Calculated properties

## otherwise adsorbate-free InAs(110) surface, reaction Cl* + H* → HCl(g) (recombinative desorption) at two top atoms that face each other across a trough (In-Cl and As-H), 1.57 nm² slab cell
r2SCAN+rVV10 results
Cl-H distance at the transition state (a bond that the reaction forms): 1.49 Å
As-H distance at the transition state (a bond that the reaction breaks): 1.91 Å
In-Cl distance at the transition state (a bond that the reaction breaks): 2.76 Å
lower bound on the transition state's imaginary frequency: 97 cm-1